Calculated properties

- 2H-GaSb(112̄0) surface, 12.9 Å film: LDA ionization potential 4.80 eV [expt.: GaSb (F-43m): ionisation energy = 4.71 eV (photothreshold)]
- Ga₃AlN₂P₂(010) surface in No. 8, 8.8 Å film: r2SCAN ionization potential 5.55 eV
- MgZn₂Te₃(100) surface in No. 44, 10.9 Å film: WC ionization potential 5.37 eV
- GeSiN₂O(010) surface in No. 9, 8.6 Å film: PBE ionization potential 6.56 eV
- CdHg₂Te₃, (010)-oriented slab, about 14 Å thick ({110} on the underlying cubic axes): PBE ionization potential 4.98 eV
- AlB2P3 in P3m1, (11-20) surface, 8.5 Å film: PBE ionization potential 5.17 eV
- zinc-blende GaN in F-43m, (110) surface, 9.7 Å film: PBEsol ionization potential 5.71 eV [expt.: GaN (P63mc): ionisation energy = 7.5 eV (p-type; sum of electron affinity and band gap)]
- In₄AlP₃Sb₂(112̄0) surface in No. 160, 8.6 Å film: r2SCAN ionization potential 5.20 eV
- nadorite (PbSbO₂Cl), (100) slab, 5.7 Å film: PBE ionization potential 6.23 eV
- GaS, sheet: PBEsol ionization potential 6.25 eV
- NbOI₂ in No. 5, two-dimensional (2D) nanosheet, 1 layer: LDA (remark: doubtful) ionization potential 5.16 eV
- K₃P(0001) surface in No. 194, 20.3 Å film: PBE ionization potential 2.10 eV